formula & symmetry & system & theory & remark & result \\
\hline
pristine RuAl (110) facet & - & Cl atom (bonded to Ta) of intact adsorbed TaCl5, surface concentration Γ = 1.00 nm⁻² & r2SCAN on r2SCAN+rVV10 geometries & at best metastable, as a reacted form is lower & Bader charge on Cl in the ground state -0.54 e \\
hydroxylated m-HfO$_{2}$($\bar{1}$11) with terminal and bridging OH coverages of 2.3 and 2.3 nm⁻² & - & C atom (bonded to O and Co) of intact adsorbed CoCp(CO)2, surface concentration Γ = 0.76 nm⁻² & PBEsol ΔSCF on r2SCAN+rVV10 geometries & its lab check passed, but had no case like this; a bond of the surface opens; less sure, as electrons probably drifted into a level that the hole pulls down & carbon 1s ionisation energy referred to the adsorbate-free surface's vacuum level after calibration against a single measured line 291.58 eV \\
isolated He⁰–Na⁰ atom pair & - & lowest-energy state found, with respect to the isolated atoms & scalar-relativistic Hartree-Fock & not checked against measurements & pair potential V(r) at r = 0.05 Å 4641.8 eV; pair potential V(r) at r = 0.07 Å 2992.6 eV; pair potential V(r) at r = 0.1 Å 1815.7 eV; pair potential V(r) at r = 0.125 Å 1291.8 eV; pair potential V(r) at r = 0.15 Å 956.4 eV; pair potential V(r) at r = 0.2 Å 565.7 eV \\
4H-SiC & - & defect pair of the F interstitial and B on the C site, 4H polytype, charge 0, on the C site with 4 Si at 1.89 Å, atom: B with 1 F at 1.48 Å and 3 Si at 1.90 to 1.92 Å, part of the defect & r²SCAN & - & ground-state Bader charge of B -1.52 e \\
five-coordinate site of α-AlF$_{3}$(01$\bar{1}$2) & - & reaction AlCl* + 2 F* → Al vacancy + AlF2Cl(g) at a top Al atom (originally bonded to 5 F), periodic surface cell, 1.92 nm² in area & RPBE//r2SCAN+rVV10 & not checked against measurements; a state may be metastable & energy to desorb the etch product 2.28 eV \\
gaseous MoSCl4⁻ & - & doublet, anion of: tetrachlorosulfidomolybdenum & ωB97X-D3(BJ) & - & ZPE 0.191 eV; min. harmonic vib. freq. 54 cm-1; highest normal-mode frequency (harmonic) 625 cm-1 \\
β-Si$_{3}$N$_{4}$(0001) terminated with 6.0 NH$_{2}$/nm² and 6.0 NH/nm² & - & etch step (*N)2(*NH)SiF + ClF3(g) → (*N)2SiF2 + *NH(ClF2) (ClF3 breaking the Si-N back bond (to *NH)), periodic surface cell, 1.50 nm² in area & HSE06-D3(BJ)//r2SCAN+rVV10 & not checked against measurements & reaction energy relative to the separated reactants 1.63 eV \\
CoAl & No. 221 & isolated 0.8 nm thick (110) slab, 4 ML, T = 300 K, I ∥ [001] & RPBE on rescaled PBEsol geometries & not checked against measurements & width-normalised ballistic conductance for a chemical potential shift of -0.2 eV 10.0 G₀/nm; width-normalised ballistic conductance for a chemical potential shift of -0.1 eV 9.99 G₀/nm; width-normalised ballistic conductance for a chemical potential shift of +0.1 eV 8.01 G₀/nm; width-normalised ballistic conductance for a chemical potential shift of +0.2 eV 7.71 G₀/nm \\
Si(111) covered by 1 ML H (one per top Si atom) & - & etch step (*Si)SiHF2 → *SiH + SiF2(g) (SiF2 leaving), periodic surface cell, 1.15 nm² in area & r2SCAN+rVV10 & not checked against measurements & ΔE to the adsorbed final state, prior to desorption 1.56 eV \\
freestanding ($\bar{1}$11)-oriented monoclinic Hf$_{0.5}$Zr$_{0.5}$O$_{2}$ (P21/c) thin film with a thickness of 5 cation layers & - & Hf and Zr occupying alternate planes, +1.5% equibiaxial strain, adsorbate-free & r2SCAN+rVV10 & not checked against measurements & surface formation energy (mean of both faces, relative to the equally strained crystal) 1.5 J/m²; energy with respect to strain-free monoclinic bulk (P21/c) 437.1 meV per cation; relative energy of the identically strained bulk counterpart (unstrained monoclinic P21/c bulk taken as zero) 19.5 meV per cation; vacuum-level difference ΔE$_{vac}$ between the two sides (absolute value) 0.01 eV \\
GaAs & - & Rh on the Ga site & r²SCAN & this charge state isn't settled & rhodium Bader net charge at a total defect charge of -2 -0.17 e \\
Si–F bond-breaking reaction of Si(SiH$_{3}$)$_{3}$–F, a cluster model for Si following halogen-based etching, with OH⁻(aq) & - & 2 additional explicit water molecules, 1 M etchant, associative mechanism & PBE0-D3(BJ)/SMD//B3LYP-D4 & this method missed its lab check & Gibbs free energy of the reactant complex relative to the separated reactants at 25 °C 34.2 kJ/mol; free energy of the adduct intermediate relative to the isolated reactants at 25 °C -19.1 kJ/mol; G$_{rel}$(TS2) at 25 °C (Si–F bond rupture, isolated reactants = 0) -8.0 kJ/mol; relative free energy of the product complex (PC) at 25 °C, with the sum of the isolated reactants set to zero -49.6 kJ/mol \\